Simulation summary

interstitial H in non-crystalline InGaZnO₄, total charge -1, hydroxyl with metal–O distances 1.88 Å (Ga), 2.28 Å (Zn), 2.31 Å (In), H lying 1.58 Å from the nearest other O / r2SCAN (remark: a learned potential made the glass; this method's wavenumbers just missed their lab check) / harmonic O–H bond-stretching wavenumber: 2643 cm^-1 / d(O–H): 1.021 angstrom / H Bader charge: 0.64 e
amorphous indium gallium zinc oxide with an atomic ratio of In:Ga:Zn = 4:2:3, In atom (bonded to 6 O; 3.94 Å from the defect) at an O vacancy holding one H (charge -1; as H on metal; the missing O was bonded to 3 In and 1 Zn; nearest metals In at 1.9 Å, In at 2.2 Å, In at 2.2 Å, In at 2.4 Å and Zn at 2.9 Å) / r2SCAN (remark: not checked against measurements; a learned potential made the glass; it may ionize in a larger cell; metals trap two of the electrons, and in HSE06 such forms are almost never as stable as charge +1; without the cell's charged background, about 0.2 eV higher per unit of positive charge; with the core hole its sign may differ) / initial-state ΔBE(In 1s) vs. the In mean in the defect-free film: -0.13 eV / initial-state In 1s core-level shift (CLS) from the same atom's binding energy in the pristine structure: 0.09 eV